Simulation summary

We ran B3LYP-D4/C-PCM on the intermediate in the aqueous cleavage of the Si-H bond of Si(GeH3)F2-H (a cluster model of SiGe) by water (3 further explicit waters, in pure water, associative path; at this point: adduct) and found that its Si–H(leaving group) distance is 1.483 Å, its Si–O distance to the incoming group is 1.713 Å and its angle θ between the newly formed bond and the bond to the leaving group (LG) is 118 deg.

When the first intermediate in the aqueous cleavage of the Si-H bond of Si(OH)2F-H by OH⁻ (3 further explicit waters, etchant at 1 mol/L, associative path; at this point: adduct) is calculated with B3LYP-D4/C-PCM, the Si–H(leaving group) distance is 1.487 Å.

When the intermediate in the aqueous oxidation of the Si-H bond of Si(SiH3)F2-H (a cluster model of silicon) by peracetic acid (3 further explicit waters, etchant at 1 mol/L, multistep oxidation; at this point: adduct) is calculated with B3LYP-D4/C-PCM, the Si–H(leaving group) distance is 1.484 Å, the Si–O distance to the incoming group is 1.886 Å and the angle θ between the newly formed bond and the bond to the leaving group (LG) is 81 deg.

We ran B3LYP-D4/C-PCM on the intermediate in the aqueous oxidation of the Si-H bond of Si(GeH3)2F-H (a cluster model of SiGe) by peracetic acid (3 further explicit waters, etchant at 1 mol/L, multistep oxidation; at this point: adduct) and found that its Si–H(leaving group) distance is 1.487 Å, its Si–O distance to the incoming group is 1.921 Å and its angle θ between the newly formed bond and the bond to the leaving group (LG) is 89 deg.

We ran ωB97X-D3(BJ) on the gas-phase oxidative addition Rh(C2H4)Cp + SiH2Cl2 → RhH(SiHCl2)(C2H4)Cp and found that its Si–H distance in the product (broken bond) is 2.17 Å, its BO_Mayer(Si–H) of the broken bond in the product is 0.20, its d(Rh–Si) of the new bond in the product is 2.25 Å, its Mayer's bond order for the new rhodium-silicon bond in the reaction product is 0.86, its d(Rh–H) of the new bond in the product is 1.56 Å and its Mayer's bond order for the new rhodium-hydrogen bond in the reaction product is 0.71.

When gaseous Si2H5⁻ (singlet, anion of: disilanyl radical) is calculated with ωB97X-D3(BJ), the center-to-ligand Si-H separation is 1.534 Å, the r(Si-Si) is 2.346 Å, the H-Si-H angle (at the central atom) is 95 degrees and the H-Si-Si angle (at the central atom) is 93 degrees.

We ran ωB97X-D3(BJ) on an intermediate of the gas-phase oxidative addition Rh(EtCp) + SiH4 → RhH(EtCp)(SiH3) (triplet, with both the old and the new bonds) and found that its length of the Si–H bond that is cleaved in the reaction is 1.81 Å, its MBO of the Si–H bond that breaks in the reaction is 0.41, its rhodium–silicon distance for the bond that the reaction forms is 2.35 Å, its Mayer bond order of the Rh–Si bond formed in the reaction is 0.78, its rhodium–hydrogen distance for the bond that the reaction forms is 1.62 Å and its Mayer bond order of the Rh–H bond formed in the reaction is 0.58.

We ran ωB97X-D3(BJ) on the pre-reaction complex of the gas-phase ligand exchange SiH3N(CH3)2 + AlCl3 → SiH2ClN(CH3)2 + AlHCl2 (singlet) and found that its length of the Si–H bond that is cleaved in the reaction is 1.47 Å, its MBO of the Si–H bond that breaks in the reaction is 0.96, its length of the Al–Cl bond that is cleaved in the reaction is 2.12 Å, its MBO of the Al–Cl bond that breaks in the reaction is 1.10, its silicon–chlorine distance for the bond that the reaction forms is 3.40 Å and its Mayer bond order of the Si–Cl bond formed in the reaction is 0.04.

We ran ωB97X-D3(BJ) on the reactant complex of the gas-phase ligand exchange SiHCl3 + AlCl3 → SiCl4 + AlHCl2 (singlet) and found that its length of the Si–H bond that is cleaved in the reaction is 1.46 Å, its MBO of the Si–H bond that breaks in the reaction is 0.94, its length of the Al–Cl bond that is cleaved in the reaction is 2.10 Å, its MBO of the Al–Cl bond that breaks in the reaction is 1.16, its silicon–chlorine distance for the bond that the reaction forms is 3.53 Å and its Mayer bond order of the Si–Cl bond formed in the reaction is 0.04.

We ran B3LYP-D4/C-PCM on the intermediate in the aqueous cleavage of the Si-H bond of Si(OSiH3)(SiH3)(OH)-H (a cluster model of silicon with oxygen) by HF (3 further explicit waters, etchant at 1 mol/L, associative path; at this point: adduct) and found that its Si–H(leaving group) distance is 1.476 Å, its Si–F distance to the incoming group is 1.698 Å and its angle θ between the newly formed bond and the bond to the leaving group (LG) is 96 deg.

We ran ωB97X-D3(BJ) on the gas-phase abstraction TS connecting the reactants SiH2Cl2 + CH3 to the products SiHCl2 + CH4 (doublet path) and found that its r(Si–H) for the bond being broken is 1.59 Å, its Mayer bond index of the breaking Si···H bond is 0.71, its interatomic distance R(C-H) of the incipient bond is 1.58 Å and its MBO(C···H) for the bond being formed is 0.29.

When the first intermediate in the aqueous cleavage of the Si-H bond of Si(SiH3)(NH2)(OH)-H (a cluster model of silicon with nitrogen) by F⁻ (3 further explicit waters, etchant at 1 mol/L, associative path; at this point: adduct) is calculated with B3LYP-D4/C-PCM, the Si–H(leaving group) distance is 1.488 Å, the Si–F distance to the incoming group is 1.842 Å and the angle θ between the newly formed bond and the bond to the leaving group (LG) is 86 deg.

When the first transition state in the aqueous cleavage of the Si-H bond of SiH2(GeH3)-H (a cluster model of SiGe) by OH⁻ (3 further explicit waters, etchant at 1 mol/L, associative path; at this point: Si-O forms) is calculated with B3LYP-D4/C-PCM, the Si–H(leaving group) distance is 1.481 Å, the imag. freq. (abs. value) is 102 cm-1, the silicon–oxygen separation along the forming bond is 2.439 Å and the entering group–reaction centre–leaving group angle is 76 deg.

When the first transition state in the aqueous cleavage of the Si-H bond of SiH(SiH3)2-H (a cluster model of silicon) by HF with acetic acid (3 further explicit waters, etchant at 1 mol/L, its parts already together, associative path; at this point: Si-F forms and 3 H transfers) is calculated with B3LYP-D4/C-PCM, the Si–H(leaving group) distance is 1.582 Å, the imag. freq. (abs. value) is 313 cm-1, the silicon–fluorine separation along the forming bond is 1.942 Å and the entering group–reaction centre–leaving group angle is 178 deg.

We ran B3LYP-D4/C-PCM on the second transition state in the aqueous oxidation of the Si-H bond of SiH2(GeH3)-H (a cluster model of SiGe) by HO2⁻ (3 further explicit waters, etchant at 1 mol/L, multistep oxidation; at this point: H-O forms, Si-H breaks, O-O breaks and H transfer) and found that its Si–H(leaving group) distance is 1.624 Å and its imag. freq. (abs. value) is 675 cm-1.

When RhH(CO)3 + SiH2Cl2 → RhH2(SiHCl2)(CO)3 (gas phase, oxidative addition) is calculated with ωB97X-D3(BJ), the Si–H distance in the product (broken bond) is 2.39 Å, the BO_Mayer(Si–H) of the broken bond in the product is 0.11, the d(Rh–Si) of the new bond in the product is 2.32 Å, the Mayer's bond order for the new rhodium-silicon bond in the reaction product is 0.87, the d(Rh–H) of the new bond in the product is 1.58 Å and the Mayer's bond order for the new rhodium-hydrogen bond in the reaction product is 0.79.

We ran B3LYP-D4/C-PCM on the intermediate in the aqueous oxidation of the Si-H bond of Si(OH)-H on an edge of a ten-atom cage cut from silicon and capped with H, as on a (100) face (a cluster model of silicon) by peracetic acid (3 further explicit waters, etchant at 1 mol/L, multistep oxidation; at this point: adduct) and found that its Si–H(leaving group) distance is 1.477 Å.

We ran ωB97X-D3(BJ) on gaseous SiH2(NMe2)2⁺ (doublet, cation of: bis(dimethylamino)silane) and found that its center-to-ligand Si-H separation is 1.471 Å, its center-to-ligand Si-N separation is 1.744 Å, its angle subtended at Si by two H atoms is 118 deg, its θ(H–Si–N) is 110 deg and its angle subtended at Si by two N atoms is 98 deg.

When the first transition state in the aqueous oxidation of the Si-H bond of SiH(SiH3)2-H (a cluster model of silicon) by H2O2 with F⁻ (3 further explicit waters, etchant at 1 mol/L, its parts already together, multistep oxidation; at this point: Si-F forms) is calculated with B3LYP-D4/C-PCM, the Si–H(leaving group) distance is 1.484 Å, the imag. freq. (abs. value) is 112 cm-1, the silicon–fluorine separation along the forming bond is 2.219 Å and the entering group–reaction centre–leaving group angle is 80 deg.

We ran ωB97X-D3(BJ) on the gas-phase abstraction TS connecting the reactants SiHCl3 + CF3 to the products SiCl3 + CHF3 (doublet path) and found that its r(Si–H) for the bond being broken is 1.60 Å, its Mayer bond index of the breaking Si···H bond is 0.68, its interatomic distance R(C-H) of the incipient bond is 1.55 Å and its MBO(C···H) for the bond being formed is 0.31.

We ran B3LYP-D4/C-PCM on the first transition state in the aqueous oxidation of the Si-H bond of Si(GeH3)(SiH3)(OH)-H (a cluster model of SiGe) by peracetic acid (3 further explicit waters, etchant at 1 mol/L, multistep oxidation; at this point: Si-O forms and 2 H transfers) and found that its Si–H(leaving group) distance is 1.487 Å, its imag. freq. (abs. value) is 507 cm-1, its silicon–oxygen separation along the forming bond is 2.025 Å and its entering group–reaction centre–leaving group angle is 75 deg.

When gas-phase ligand exchange between Si(CH3)3(N(CH3)2) and BH3 to give SiH(CH3)2(N(CH3)2) and BH2CH3 is calculated with ωB97X-D3(BJ), the Si-H distance (new bond, first product) is 1.49 Å, the BO_Mayer(Si–H) of the new bond in product 1 is 0.94, the Si Hirshfeld charge (first product) is 0.39 e, the r_B–C (new bond in product 2) is 1.56 Å, the Mayer bond index for the B-C bond formed in the second product is 1.16 and the charge on the boron centre in the second product by Hirshfeld partitioning is 0.18 e.

When the first transition state in the aqueous cleavage of the Si-H bond of Si(SiH3)3-H (a cluster model of silicon) by H2F3⁻ (3 further explicit waters, etchant at 1 mol/L, associative path; at this point: Si-F forms and 3 H transfers) is calculated with B3LYP-D4/C-PCM, the Si–H(leaving group) distance is 1.497 Å, the imag. freq. (abs. value) is 597 cm-1, the silicon–fluorine separation along the forming bond is 1.951 Å and the entering group–reaction centre–leaving group angle is 85 deg.

When gaseous SiH2I (name: iodosilyl radical) is calculated with ωB97X-D3(BJ), the center-to-ligand Si-H separation is 1.484 Å, the Si–I separation is 2.412 Å, the angle subtended at Si by two H atoms is 111 deg and the θ(H–Si–I) is 109 deg.